Simulation summary

formula & symmetry & case & theory & frequency below which heat is carried in 100 nm grains (50%) [cm-1] & frequency below which heat is carried in 100 nm grains (90%) [cm-1] \\
\hline
Y$_2$BiIrO$_8$ & Cmmm, no. 65 & calculated at 600 K & r²SCAN & 78 & 212 \\
CaCuO$_2$ & Cmcm, no. 63 & calculated at 300 K & r²SCAN & 115 & 283 \\
RaAl$_4$S$_7$ & Pmn2$_1$, no. 31 & calculated at 300 K & r²SCAN & 115 & 348 \\
ZnInAlTe$_2$Se$_2$ & P1, no. 1 & calculated at 600 K & r2SCAN+rVV10 & 39 & 73 \\